{"compound": "WPd3(100) slab", "space_group": "I4/mmm, #139", "system": "t_film = 5.8 Å", "method": "DFT-PBEsol", "work function [eV]": 4.89}
{"compound": "Ru3Pt2Ni(11-20) slab", "space_group": "P3m1, #156", "system": "t_film = 4.1 Å", "method": "DFT-r2SCAN", "remark": "doubtful", "work function [eV]": 4.83}
{"compound": "V2WMo2", "space_group": "R-3m", "system": "(10-11) surface, 7.2 Å film", "method": "DFT-HSE06", "work function [eV]": 3.55}
{"compound": "Ti3SiC(001) slab", "space_group": "Pnma, #62", "system": "t_film = 11.8 Å", "method": "r²SCAN+D3(BJ)-ATM", "work function [eV]": 4.03}
{"compound": "SrMg2Ag", "system": "(001) film, about 13 Å thick, with zinc in place of the outermost magnesium", "method": "DFT-PBEsol", "work function [eV]": 3.54}
{"compound": "RhNiCuZn(110) slab", "space_group": "F-43m, #216", "system": "t_film = 4.1 Å", "method": "DFT-r2SCAN", "work function [eV]": 4.76}
{"compound": "Ir2RhCo3", "space_group": "P3m1", "system": "(11-20) surface, 3.9 Å film", "method": "DFT-r2SCAN", "remark": "doubtful", "work function [eV]": 4.56}
{"compound": "CoNi2Zn", "space_group": "R-3m", "system": "(11-20) surface, 6.3 Å film", "method": "DFT-PBEsol", "work function [eV]": 4.40}
{"compound": "Fe2Ni(001) slab", "space_group": "Cmcm, #63", "system": "t_film = 8.5 Å", "method": "DFT-PBEsol", "work function [eV]": 4.49}
{"compound": "MoSi2 (molybdenum disilicide)", "system": "(101) film, about 12 Å thick, with aluminum in place of the outermost silicon", "method": "DFT-PBEsol", "work function [eV]": 4.41}
{"compound": "ZrAu2(110) slab", "space_group": "I4/mmm, #139", "system": "t_film = 10.0 Å", "method": "DFT (LDA)", "work function [eV]": 4.49}
{"compound": "Sc4CoPd2Zn(10-10) slab", "space_group": "R-3m, #166", "system": "t_film = 5.3 Å", "method": "DFT-HSE06", "work function [eV]": 3.35}
{"compound": "Ti2Bi(100) slab", "space_group": "I4/mmm, #139", "system": "t_film = 10.2 Å", "method": "DFT-PBEsol", "work function [eV]": 4.07}
{"compound": "Sc3AuGa2(110) slab", "space_group": "P4/mmm, #123", "system": "t_film = 4.8 Å", "method": "SOGGA", "work function [eV]": 3.75}
{"compound": "Hf3Nb2C3N2", "system": "(110) film, ~9 Å thick, indexed on the ordered crystal's axes", "method": "DFT-HSE06", "work function [eV]": 2.86}
{"compound": "Au4Ag3Sn2(100) slab", "space_group": "C2/m, #12", "system": "t_film = 8.7 Å", "method": "DFT-r2SCAN", "remark": "doubtful", "work function [eV]": 4.36}
{"compound": "TiPt8", "system": "(100) film, film thickness ~8 Å", "method": "DFT-PBEsol", "work function [eV]": 5.40}
{"compound": "ordered W0.6Mo0.4(0001) slab", "space_group": "R-3m, #166", "system": "t_film = 4.5 Å", "method": "DFT-r2SCAN", "work function [eV]": 3.95}
{"compound": "ordered Hf0.2Ti0.8C(110) slab", "space_group": "I4/mmm, #139", "system": "t_film = 6.6 Å", "method": "DFT-PBEsol", "work function [eV]": 4.33}
{"compound": "BaSn3", "system": "(0001) film, about 8 Å thick, with Pb for the outermost Sn", "method": "DFT (LDA)", "remark": "doubtful", "work function [eV]": 3.52}
{"compound": "TaNb2CrN2(100) slab", "space_group": "P4/nmm, #129", "system": "t_film = 7.6 Å", "method": "DFT-HSE06", "remark": "doubtful: this k-mesh is coarse for a metal", "work function [eV]": 3.69}
{"compound": "ScPtNiGa", "space_group": "P-6m2", "system": "(11-20) surface, 8.3 Å film", "method": "DFT-HSE06", "work function [eV]": 4.28}
{"compound": "NbPdSi(110) slab", "space_group": "Pnma, #62", "system": "t_film = 4.9 Å", "method": "r²SCAN+rVV10", "work function [eV]": 4.59}
{"compound": "TiRu2Al(110) slab", "space_group": "P4/mmm, #123", "system": "t_film = 8.5 Å", "method": "DFT (LDA)", "work function [eV]": 4.86}